DFT results

Task: estimate the RPBE//rev-vdW-DF2 result for CHCHCCHCHCHCCH(ads) → CHCHCCHCHCHCC(ads) + H(ads) on the Rh(100) surface.
Answer: activation energy from the adsorbed reactant 0.90 eV

Task: estimate the r²SCAN+rVV10 result for Mg/Ge co-doped rocksalt AlN with 12.5% Mg and 12.5% Ge on the cation sites (σ = 0, single SQS configuration, Al$_{36}$Mg$_6$Ge$_6$N$_{48}$).
Answer: CN_eff(Al) 5.9, mean bond length around Al 2.030 angstrom, CN_eff(Ge) 5.9, mean bond length around Ge 2.011 angstrom, CN_eff(Mg) 6.0 and mean bond length around Mg 2.113 angstrom

Task: estimate the r2SCAN result for a Ga atom (with a share of the trapped electrons; neighbours O at 1.86, 1.91 and 1.96 Å; nearest metal In at 2.78 Å; 4.8 Å from the defect) at an O vacancy holding one H (charge -1; as H on metal; the missing O was bonded to 3 In; nearest metals In at 2.0 Å, In at 2.1 Å, In at 2.3 Å, In at 3.1 Å and In at 3.3 Å) in amorphous In-Ga-Zn oxide (In:Ga:Zn = 4:1:1) (remark: such values missed their lab check; a learned potential made the glass; metals trap two of the electrons, and in HSE06 such forms are almost never as stable as charge +1; includes a lasting rearrangement of the glass).
Answer: ⁷¹Ga quadrupole coupling constant (C_Q) 16.4 MHz and asymmetry parameter η of the electric field gradient tensor 0.61

Task: estimate the DD-RSH-CAM result for Ga$_{Hf}$ in hafnium zirconium oxide (HfZrO$_4$) (Cmmm, No. 65) (remark: the carriers may be the host's own; a charge may not be stable; this method missed its lab check).
Answer: E$_c$ − ε(-3/-1) 0.48 eV

Task: estimate the LDA on r²SCAN+rVV10 geometries result for a Pca2_1 ZrO$_2$ (001) slab in vacuum (6 cation layers) (polar axis along c, clean surfaces, labeled by the as-cut polarization) (remark: not checked against measurements; the film left that phase as it relaxed, and what it became depends on the search).
Answer: surface excess energy per unit area relative to the parent crystal, averaged over both sides 1.697 J/m² and total energy relative to the bulk m-phase (P21/c) 511.4 meV per cation

Q: What does HSE06 on r²SCAN geometries give for interstitially incorporated Ni in amorphous SrTiO$_3$ (defect charge +2, E$_F$ at mid-gap, mean over cells (lowest-energy site in each)) (remark: not checked against measurements; a learned potential made the glass)?
A: The solution energy relative to an isolated Ni atom is -4.15 eV.

Task: estimate the PBEsol on r²SCAN+rVV10 geometries result for a free-standing (001) film of 6 cation layers cut from monoclinic (P21/c) ZrO2 (2×1 cell, bare, doped with 1 La for Zr and 1 F for O per 54 Å² cell, dopants in the second cation layer) (remark: not checked against measurements).
Answer: ΔE$_{sol}$ for host + hexagonal La$_2$O$_3$ + HF → La-doped host + monoclinic ZrO$_2$ + H$_2$O -1.034 eV per La and vacuum-level offset of the doped film minus that of the undoped film (dopant-side face relative to the opposite face) 0.32 eV

Q: What does rev-vdW-DF2 give for a cluster of 4 Bi atoms on a MoTe$_2$ monolayer (non-reacted adsorption configuration) (remark: the same calculation in r2SCAN+rVV10 missed its lab check)?
A: The flat-lying to heaped or upright conversion energy is -1.50 eV.

Task: estimate the transition-state theory on r²SCAN+rVV10 result for one Ar atom in a-TiSi$_2$O$_6$ (at one cell's bottleneck, in a ring of 3 Ti, 4 Si and 7 O atoms, centred 2.19 Å from the nearest atom of the undisturbed glass, closest contact Ar to O 2.59 Å) (remark: not checked against measurements; a learned potential made the glass; uncertain by an order of magnitude or more; a real film may be far more permeable).
Answer: cell-specific log10 permeability (mol/(m s Pa), dilute gas, T = 25 °C) -38.8, cell-specific log10 permeability (mol/(m s Pa), dilute gas, T = 200 °C) -29.6, cell-specific log10 permeability (mol/(m s Pa), dilute gas, T = 400 °C) -25.0 and cell-specific log10 permeability (mol/(m s Pa), dilute gas, T = 900 °C) -20.2

Task: estimate the ωB97X-D3(BJ) result for the transition state of the gas-phase protolysis SiCl(CH3)2(N(CH3)2) + HCl → SiCl2(CH3)(N(CH3)2) + CH4 (S = 0 pathway).
Answer: unsigned imaginary frequency ν$_i$ 351 1/cm, silicon–hydrogen interatomic distance for the additional bond joining the reactants 1.85 angstrom, Si-H Mayer bond order (extra bond between the reactants) 0.15 and Hirshfeld charge of the first reactant fragment 0.31 e

Q: What does RPBE at r²SCAN's lattice give for the (Si$_{Al}$ + Si$_{Al}$) complex in aluminum nitride (AlN) (q = 0, point group C1, approximately Cs)?
A: The defect bond length d_Si-N (shortest) is 1.723 angstrom and the mean Si–N distance over 3 neighbors of the defect Si with the longer nearest-N distance is 1.795 angstrom.

Q: What does ωB97X-D3(BJ) give for gaseous Zr(OMe)4(SMe2) (name: (dimethyl sulfide)tetramethoxozirconium)?
A: The ∠(O–Zr–S)_max is 177 deg.

Task: estimate the r2SCAN result for Ni$_{Hf}$ in hafnon (HfSiO$_4$) (charge-state-specific ground-state geometry) (remark: the supercell may bias an open shell's anisotropy; not checked against measurements).
Answer: lowest principal value of the force dipole tensor at defect charge q = -2, Fermi level at the top of the valence band (positive when it dilates the crystal) 1.3 eV, elastic dipole tensor, middle principal component, q = -2, E$_F$ at VBM, positive if the defect expands the lattice 1.4 eV and largest elastic dipole eigenvalue at charge -2, Fermi energy at the valence-band maximum (positive if the lattice expands) 10.3 eV

Q: What does rev-vdW-DF2 give for the band of the C-H stretch of CH3 bonded to N (the lower in wavenumber of 2 such; 2 modes per cell) at the reacting site before the step SiMe3* → SiMe2* + Me* (earlier: SiMe3(NMe2) dissociates at its bond to NMe2) on bare Ir(111) (1.0 nm² cell) (remark: such values missed their lab check in r2SCAN+rVV10)?
A: The intensity-weighted band centre (harmonic) is 2767 1/cm.

Task: estimate the PBEsol ΔSCF on r²SCAN+rVV10 geometries result for an N atom (in C4H13N2Si; bonded to 2 C and Si) of the adsorbed product of the step O-H* + SiH(NMe2)3 → O-SiH(NMe2)2* + HNMe2 on Ge(100)(2×1) with 0.5 ML OH and 0.5 ML H paired on each dimer, with OH confined to one side of the row (surface coverage 0.78 nm⁻²) (remark: not checked against measurements; the product may have lower forms).
Answer: ΔE$_B$(N 1s) relative to gas-phase 3DMAS (N bound to 2 C and Si) -0.78 eV

Task: estimate the harmonic transition-state theory on optB88-vdW//rev-vdW-DF2 result for the reaction Cu(hfac)(cod)* → Cu(cyclo[CCH2CH2CHCHCH2CH2CH])(hfac)* + H* on Al-terminated θ-CuAl2(001) precovered with 13.7 H per nm² (1.83 nm² cell, cod: 1,5-cyclooctadiene, hfac: hexafluoroacetylacetonate) (remark: the same calculation in rev-vdW-DF2 missed its lab check on clean surfaces' barriers; the barrier may be too high, as the path starts above the reactants' lowest state; the surface itself rearranges; the layer rearranges into a higher form than its reference, and a lower one may exist; may include a further rebuilding of the surface; a lower path, on which other bonds change too, may exist; any barrier to entering the layer is left out; may be too fast, as any rise to the separated fragments isn't counted).
Answer: log10 γ (reaction probability per gas-phase collision with the surface, no blocking by the layer, 300 °C) -0.2

Q: What does HISS give for a Ga vacancy near the GaN(1$\bar{1}$00)/SiO$_2$ interface (3.4 Å into the GaN from interface 2, site bonded to 4 N) (remark: one site in one model; the defect moves or rebonds away from this site; not converged with the cell's size; the same calculation in HSE06 missed its lab check)?
A: The effective U for charge state +3 is 0.84 eV.

Q: What does RPBE//rev-vdW-DF2 give for the reaction ZrF4* + SiI3* → ZrF3* + SiFI3* on Si-terminated ZrSi2(021) (axes c < a < b) (remark: further bonds break past the saddle)?
A: The E$_{TS}$ − E$_{IS}$, with the reactants adsorbed separately as the initial state is 0.85 eV.

Task: estimate the PBEsol ΔSCF on r²SCAN+rVV10 geometries result for a C atom (in C12H29N3Ta; bonded to 2 H, N and C; 2.4 Å above the adsorbate-free surface's top heavy atom; one of 3 alike) of the adsorbed product of the step O-H* + Ta(NtBu)(NEt2)3 → O-Ta(NtBu)(NEt2)2* + HNEt2 on hydroxylated hexagonal La2O3(0001), with 10.0 OH per nm² (coverage 0.83 per nm²) (remark: its lab check passed, but had no case like this; one of several forms of this termination; the surface is metastable, as it has a lower form; the product may have lower forms; a little less sure, as it converged slowly).
Answer: binding energy E$_b$ of the carbon 1s level with respect to the vacuum level of the surface without adsorbates (calibrated to one measured line) 289.40 eV

Q: What does ωB97X-D3(BJ) give for the product-side complex on the gas-phase silylation pathway from Ta(CH$_3$O)$_5$ + SiH$_4$ to Ta(CH$_3$O)$_4$(SiH$_3$) + CH$_3$OH (2S+1 = 1)?
A: The H-O internuclear distance for the bond formed in going from reactants to products is 0.97 angstrom and the MBO of the H–O bond that forms in the reaction is 0.91.

Q: What does r²SCAN+rVV10 give for the ligand transfer F* + Si(CH3)3(NMe2) → NMe2* + SiF(CH3)3, which hands NMe2 to a top Zn atom (originally bonded to 5 F) on ZnF$_2$ (110) (cell area 1.65 nm²)?
A: The atomic charge of the reacting Zn atom at the transition state from Bader analysis is 1.41 e, the atomic charge of the reacting F atom at the transition state from Bader analysis is -0.87 e, the atomic charge of the reacting Si atom at the transition state from Bader analysis is 2.97 e and the atomic charge of the reacting N atom at the transition state from Bader analysis is -1.17 e.

Q: What does HSE06 ΔSCF give for a Zn atom (bonded to 3 O at 1.90 to 2.07 Å and 1 N at 2.00 Å; bonded to the added N; 1.1 Å into the amorphous InGaZnO4 from the interface) at an O vacancy with added N (charge -1; at the interface) in a stack of a-SiO$_2$ on a-InGaZnO$_4$ (remark: atoms' shifts narrowly missed their lab check; one small model of the interface; includes a wider rearrangement of the stack)?
A: The Zn 2p CLS vs. mean BE inside defect-free a-InGaZnO$_4$ is -0.48 eV.

Task: estimate the RPBE//r²SCAN+rVV10 result for the etch step (*Si)(*SiH)2Si(OH) + H2O(g) + NH3(g) → (*SiH)2Si(OH)2 + *SiH + NH3(g) (H2O breaking the Si-Si back bond, with NH3 as the proton's relay) on Si(110), with one H on each top Si atom (1.25 nm² cell) (remark: r2SCAN+rVV10 missed its lab check on barriers; a higher saddle may lie on the way; the saddle covers only a later part of the step).
Answer: ΔE‡ relative to the adsorbed reactants 1.97 eV and E(TS) − E(separated reactants) 1.58 eV

Task: estimate the r2SCAN result for an O atom (bonded to 4 Zn at 1.81 to 2.41 Å) in amorphous oxide of Ga and Zn in the atomic ratio 1:5 (quenched, defect-free, sample ID 7) (remark: such values missed their lab check; a learned potential made the glass).
Answer: oxygen-17 quadrupolar coupling C_Q 3.66 MHz and asymmetry parameter η of the electric field gradient tensor 0.68